formula; symmetry; system; functional; remark; result
reaction Ru(acac)2(CO)2* → Ru(acac)2(CO)* + CO* on Al-terminated RuAl(100) precovered with 22.3 Ru per nm²; -; 1.61 nm² cell, acac: acetylacetonate; harmonic transition-state theory on optB88-vdW//rev-vdW-DF2; "the same calculation in rev-vdW-DF2 missed its lab check on clean surfaces' barriers; the program warned about an electronic state; the search may have missed a lower arrangement of the layer; may be too fast, as any rise to the separated fragments isn't counted"; "lg(k_fwd/s⁻¹) at 200 °C 1.3; lg(k_fwd/s⁻¹) at 300 °C 3.5; lg(k_fwd/s⁻¹) at 400 °C 5.1; log10 of the reaction probability per gas-surface collision at 300 °C 0.0"
isolated slab with 6 metal-atom layers built from bulk P42/nmc ZrO2 in the (101) orientation; -; indexed on a 3.6 × 3.6 × 5.2 Å cell, with 2 H2O taken up on each face, doped with 1 La for Zr and 1 interstitial H per 45 Å² cell, dopants in the second cation layer; r²SCAN+rVV10; "not checked against measurements; sensitive to the arrangement of H"; dopant-induced shift in the vacuum-level step ΔE_vac (dopant side minus far side) 0.04 eV
the reaction Ni(iPr-dad)2(g) + 10/3 (CH3)2NNH2(g) → Ni(s) + 32/3 CH3NCH2(g) + 4/3 CH4(g); -; iPr-dad: 1,4-diisopropyl-1,4-diazabutadiene; r²SCAN+rVV10//rev-vdW-DF2; this method missed its lab check, putting depositions too far uphill; "electronic energy change of the reaction, ΔE 6.85 eV; reaction free energy ΔG(T = 200 °C, pi = 1 bar for each gas) -0.65 eV; reaction free energy ΔG(T = 300 °C, pi = 1 bar for each gas) -2.01 eV; reaction free energy ΔG(T = 400 °C, pi = 1 bar for each gas) -3.37 eV"
amorphous Ga-Zn-O with Ga:Zn = 1:5; -; "O atom (neighbours Ga at 1.81 Å (which has 3 O), Zn at 1.93 Å (4 O), Zn at 1.98 Å (4 O); 2.87 Å from the defect) at an O vacancy holding one H (charge +1; as H on metal; the missing O was bonded to 1 Ga and 3 Zn; nearest metals Zn at 1.9 Å, Ga at 2.0 Å, Zn at 2.0 Å, Zn at 2.4 Å and Zn at 3.1 Å)"; HSE06 ΔSCF on r²SCAN geometries; "not checked against measurements; a learned potential made the glass; without the cell's charged background, about 0.2 eV higher per unit of positive charge"; ΔBE(O 1s) relative to the O mean in the defect-free film -0.55 eV
aqueous-phase attack of the H2PO4⁻ ion that cleaves the Si–N bond of Si(NH2)2(OH)-NH2 (a cluster representing silicon nitride); -; 3 additional explicit waters, etchant concentration 1 mol/L, associative mechanism, alternative to the lowest-energy path located; r²SCAN-D4/SMD//B3LYP-D4; "this method missed its lab check; ωB97M-V's Si-N barriers are far below those from measured etch rates"; ΔG‡ at 25 °C (maximum rise in G from the reactants or any prior minimum) 33.2 kJ mol⁻¹
a-In–Ga–Zn–O with cation ratio In:Ga:Zn = 1:3:6; -; "Zn atom (bonded to 4 O; 3.60 Å from the defect) at an O vacancy holding one H (charge -1; as H on metal; the missing O was bonded to 4 Zn; nearest metals Zn at 1.6 Å, Zn at 1.8 Å, Zn at 1.8 Å, Zn at 2.3 Å and Zn at 3.1 Å)"; LAK on r²SCAN geometries; "such values missed their lab check; a learned potential made the glass; metals trap two of the electrons, and in HSE06 such forms are almost never as stable as charge +1; the sign means little, as η is near 1"; ⁶⁷Zn quadrupole coupling C_Q (eQV_zz/h) -27.4 MHz
a-SiO2 with 2.1 OSiMe3/nm² and 2.1 OH/nm²; -; etch step (*O)3Si(OSi(CH3)3) + HF(g) + HF(g) → (*O)2SiF(OSi(CH3)3) + *OH + HF(g) (HF breaking the Si-O back bond, with a second HF as the proton's relay), Si center with Si-O distances of 1.60, 1.60, 1.66 and 1.66 Å before reaction, 1.66 Å bond cleaved, 1.45 nm² simulation cell; rev-vdW-DF2//r²SCAN+rVV10; "not checked against measurements; a better way to the gas may need less; one patch of a glass that a learned potential made; one site of one small amorphous model; the reference surface relaxed to a lower form"; desorption energy of the gas-phase product 0.51 eV
a-In–Ga–Zn–O with cation ratio In:Ga:Zn = 3:2:1; -; O atom (bonded to 2 Ga and 1 Zn at 1.86 to 1.99 Å), quenched structure 8, no defects; r²SCAN with semicore states; "such values missed their lab check; a learned potential made the glass"; C_Q (e²qQ/h) of ¹⁷O 5.61 MHz
A-La2O3; -; defect pair of an Y substitutional on La and a Zr substitutional on La, lowest-energy configuration for each charge state; HSE06 hybrid DFT; not checked against measurements; "change in defect formation energy at -1.5% volumetric strain under hydrostatic deformation, charge state -1, Fermi level at the VBM -68 meV; change in defect formation energy at +1.5% volumetric strain under hydrostatic deformation, charge state -1, Fermi level at the VBM 42 meV; ΔE_form (-2% biaxial strain, (001) plane, q = -1, EF at VBM) -342 meV; ΔE_form (+2% biaxial strain, (001) plane, q = -1, EF at VBM) 92 meV; E_form(ε = -1%) − E_form(ε = 0), uniaxial σ ∥ [100], q = -1, EF = EV, lowest-energy orientation -95 meV; E_form(ε = +1%) − E_form(ε = 0), uniaxial σ ∥ [100], q = -1, EF = EV, lowest-energy orientation -71 meV"
Ti interstitial in a-Al3O3N; -; most stable site in each amorphous cell, cell-averaged; PBEsol on r²SCAN geometries; "not checked against measurements; a learned potential made the glass"; ε(4+/3+) − Ev 1.64 eV
ZrB2; P6/mmm, hexagonal; Mn diffusion via vacancies, Zr-site substitutional–vacancy pair, vacancy also on the Zr site; r2SCAN meta-GGA; -; "Bader charge of Mn in the lowest-energy configuration 1.00 e; magnetic moment of Mn in the lowest-energy state 3.61 μ_B; relaxation volume in the lowest-energy state -7.4 Å3; nearest manganese-boron separation in the lowest-energy state 2.49 Å; nearest manganese-zirconium separation in the lowest-energy state 3.14 Å"
bare W(110); -; "O atom (in C3NiO3; bonded to C, and to W of the surface; one of 2 alike) of the adsorbed product of the step Ni(CO)4 → Ni(CO)3* + CO*, coverage 0.88 per nm²"; r²SCAN+rVV10; the product may have lower forms; "bond length d(O-C) 1.31 Å; O(adsorbate)-W(surface) bond distance 2.07 Å; vertical distance above the highest heavy atom of the adsorbate-free surface 2.1 Å"
an adatom of N on free-standing monolayer WSi2N4; -; -; rev-vdW-DF2; -; most stable charge state for EF at midgap -1 e
Co_Si substitutional defect at the coherent heterointerface of C54 TiSi2(001) and α-quartz SiO2(0001) (O-terminated); -; area per solute 0.59 nm², commensurate at 1:1 surface cells, twist angle of 0.1°, in-plane strains of -2.9% and -3.4% in SiO2, lattice axes labelled a < b < c; r2SCAN meta-GGA; "this method missed its lab check; an idealized interface, with no sites tried inside the SiO2; may depend strongly on the coverage; the host has moments that may be an artifact; the conductor would break within itself first; the fracture surfaces are metastable; the bare oxygen-rich face may have a lower form"; "ΔW_sep per solute atom (Rice-Wang), solute on the TiSi2 fracture surface, negative for embrittlement -0.68 eV; solute effect on work of separation, ΔW_sep per unit area, solute on the TiSi2 cleavage surface -0.18 J m-2"
wurtzite GaN; -; defect pair of a F substitutional on N and a F substitutional on N, charge +1, spin 1/2, about C1 symmetry, nucleus: Ga with 3 N at 1.97 to 1.99 Å and 1 Ga at 2.51 Å, 3.13 Å from the atom with the most spin; HSE06 hybrid DFT; this charge is never the stable one; "integrated spin magnetization in the atom's Voronoi volume 0.050 electrons; spin-up minus spin-down s occupation in the atom's PAW sphere 0.004 electrons; p contribution to the site's PAW-sphere spin magnetisation 0.011 electrons; Nd↑ − Nd↓ in the atom's PAW sphere 0.016 electrons"
CoSi2; Fm-3m, cubic; fluorite structure, (110)[1-10] shear, other stress components relaxed; r2SCAN meta-GGA; -; "shear component of the Cauchy stress at an imposed shear strain of 1.4% 0.72 GPa; shear component of the Cauchy stress at an imposed shear strain of 3.5% 1.81 GPa; shear component of the Cauchy stress at an imposed shear strain of 7% 3.66 GPa; shear component of the Cauchy stress at an imposed shear strain of 10.5% 5.58 GPa; shear component of the Cauchy stress at an imposed shear strain of 14% 7.47 GPa; shear component of the Cauchy stress at an imposed shear strain of 17.5% 9.29 GPa"
a bilayer of boron phosphide on MoSSe (S-Mo-Se from the bottom) midway between AbA Bc and AbA Ca stacking; -; sites lettered from the bottom, anions in capitals, strained to a common lattice; HSE06-D3(BJ) on r²SCAN+rVV10 geometries; not checked against measurements; electrostatic potential offset between vacuum plateaus (top minus bottom) 897.4 mV
aqueous [Fe(C4H14N3)(OH)(H2O)3]³⁺; -; "octahedral, sextet, ligand bound by 2 amine N, protonated at amine N; ligand, in any protonation state: diethylenetriamine"; ωB97M-V/SMD//B3LYP-D4 with no outer waters; -; "highest occupied molecular orbital (HOMO) energy -10.364 eV; E(LUMO) (may correspond to a diffuse state) -1.580 eV; solvation energy from a continuum solvent model -1693.5 kJ mol⁻¹; dipole moment relative to the centre of mass 7.27 D"
hexagonal wurtzite Zn0.67Mg0.33O(0001) slab between the Al-terminated (001) surfaces of two CoAl electrodes shorted together; -; 8 cation planes thick, ordered alloy with zigzag chains of the rarer cation, CsCl-type CoAl strained to fit the film, single domain, planes counted from the interface that the polarization points away from; r²SCAN+rVV10; "not checked against measurements; an interface reacted"; "g(EF) for cation layer 7 0.011 per eV per cation; g(EF) for cation layer 8 0.040 per eV per cation"
gas-phase reaction Mo(cyclo[CH2CHCHCHCHCHCH])(CO)2 + Si(CH3)(OSiH3)3 → Mo(cyclo[CH2CHCHCHCHCHCH])(Si(OSiH3)3)(CH3)(CO)2; -; "second reactant: a molecular model of a methyl; surface modeled: a low-k organosilicate"; transition-state theory with Eckart tunneling on ωB97M-V//ωB97X-D3(BJ); not checked against measurements; "common logarithm of the high-pressure limiting rate coefficient in cm³ molecule⁻¹ s⁻¹ at 100 °C -20.4; common logarithm of the high-pressure limiting rate coefficient in cm³ molecule⁻¹ s⁻¹ at 200 °C -19.9; common logarithm of the high-pressure limiting rate coefficient in cm³ molecule⁻¹ s⁻¹ at 300 °C -19.5; common logarithm of the high-pressure limiting rate coefficient in cm³ molecule⁻¹ s⁻¹ at 400 °C -19.1"
Ga-doped polar orthorhombic ZrO2 (Pca2₁) with Ga on 6.25% of cation sites and charge-compensating vacancies on 1.56% of O sites; -; (001)-oriented film at -3% epitaxial strain, biaxial, one Zr30Ga2O63 special quasirandom structure, uniform switching through the t-phase; r²SCAN+rVV10; -; "transition-state cell volume normalised by the number of cation sites 32.38 Å3; theoretical Eg (at the transition state) 4.11 eV"
sphalerite-type AlN with In and Y occupying 16.7% and 16.7% of the cation sublattice, respectively; -; fully relaxed, single Al32In8Y8N48 SQS; HSE06 on r²SCAN+rVV10 geometries; this method missed its lab check; theoretical Eg (counting any defect levels) 3.41 eV
gaseous Mo(C2Me2)(CO)5⁻; -; doublet, in loosely held pieces, anion of: (2-butyne)pentacarbonylmolybdenum; ωB97X-D3(BJ); -; E_ZPE 3.423 eV
amorphous In-Zn-O with In:Zn = 2:1; -; "O atom (neighbours In at 2.07 Å (which has 5 O), In at 2.13 Å (5 O), In at 2.17 Å (5 O), In at 2.42 Å (6 O); 3.99 Å from the defect) at an O vacancy (charge +2; the missing O was bonded to 2 In and 1 Zn; nearest metals Zn at 1.5 Å, In at 2.1 Å, Zn at 2.7 Å, In at 2.9 Å and Zn at 3.1 Å), broadened by 1 eV, energy scale aligned to the experimental peak of ZnO"; r²SCAN with a full core hole; "such values missed their lab check; a learned potential made the glass"; "O K-edge onset energy (σ = 0.25 Mb) 531.20 eV; spectral centroid Ec of the oxygen K-edge absorption in the range 528 to 548 eV 538.38 eV; photon energy of the 1st of 2 absorption maxima at the oxygen K edge 532.4 eV; energy of the 2nd of 2 maxima in the oxygen K-edge X-ray absorption spectrum 537.0 eV"
adlayer of HfCp on Si-terminated HfSi(210) (axes b < c < a); -; slab area 2.14 × 10⁻¹⁴ cm² per cell; rev-vdW-DF2; "not checked against measurements; at best metastable in rev-vdW-DF2; a forced packing, past saturation"; ΔEf per adsorbate at 5.6 nm^-2 vs. Hf(s), CH4(g), H2(g), mean 5.36 eV
NbP; I4_1md, tetragonal; isolated [100] wire in vacuum, 1.71 nm in diameter,, wire stoichiometry Nb24P24, 48 atoms in the 1D unit cell; PBEsol on rescaled r²SCAN geometries; this method missed its lab check on elements' work functions; work function Φ 4.19 eV
rhombohedral BaTiO3; -; Ir substitutional on Ti, μi = μi(pure element) for every species; r²SCAN with HSE06 band edges; not checked against measurements; "formation energy ΔEf with the Fermi level at the center of the bandgap 8.05 eV; stable charge state q at midgap EF -1 e"
cubic GaP; -; defect pair of a Si substitutional on Ga and a Si substitutional on Ga, charge +1, spin 1/2, about C2v symmetry, nucleus: P with 4 Ga at 2.34 to 2.36 Å, 5.9 Å from the atom with the most spin, mean of 2 alike; HSE06 hybrid DFT; the isotropic part lacks core polarization; "³¹P Fermi contact hyperfine constant 89.7 MHz; ³¹P dipolar HFC A_dip (A∥ = A_iso + 2A_dip) 3.95 MHz"
AlN:Zr with compensating cation vacancies, layered hexagonal with the layers fixed flat, cation-site fractions 6.25% Zr and 2.08% vacant; -; in-plane lattice fixed to that of wurtzite (0001) at +3% biaxial strain, one Al44Zr3N48 special quasirandom structure; DFT-LDA; not checked against measurements; "lattice constant a 3.228 Å; cell parameter c 4.246 Å"
CuCl2 (001) surface; -; top Cu atom (originally bonded to 4 Cl) carrying 1 OH (the surface has 1 Cl fewer), periodic surface cell, 1.67 nm² in area; r²SCAN+rVV10; a lower magnetic state may exist; "Bader charge of the Cu atom 1.07 e; Q_Bader(ligands, total) -0.56 e; outward movement of the Cu atom -0.12 Å; d_min(Cu–surface) 2.28 Å; no. of Cu-surface bonds left 3"
gaseous GeH3Ph; -; name: phenylgermane; binary-encounter-Bethe (BEB) theory on G0W0 levels//ωB97X-D3(BJ); not checked against measurements; "electron-impact total ionization cross section (TICS) at 70 eV 18.7 Å²; electron-impact total ionization cross section (TICS) at 100 eV 17.9 Å²; electron-impact total ionization cross section (TICS) at 200 eV 13.8 Å²; electron-impact total ionization cross section (TICS) at 500 eV 7.92 Å²; electron-impact total ionization cross section (TICS) at 1000 eV 4.76 Å²"
BN; F-43m, cubic; defect pair of a Be substitutional on B and a Mg substitutional on B, lowest-energy configuration for each charge state; r2SCAN meta-GGA; not checked against measurements; "relaxation volume in charge state -1 with the Fermi level at the valence band maximum 12.6 Å3; relaxation volume ΔV_rel of the -1 charge state, Fermi energy at the conduction band edge 12.1 Å3; lower bound over defect orientations of the formation energy change per unit tensile biaxial strain in the (001) plane, charge -1, Fermi level at VBM -510 meV/%; (dE_f/dε_∥)_max over orientations, (001) biaxial strain, tension positive, q = -1, EF = E_VBM -432 meV/%; strain derivative of the defect formation energy for uniaxial stress along [110] (tensile strain positive), charge state -1, EF at the VBM, minimum over defect orientations -271 meV/%; maximum strain derivative of the defect formation energy over orientations, uniaxial tension along [110], charge state -1, Fermi level at the VBM -164 meV/%"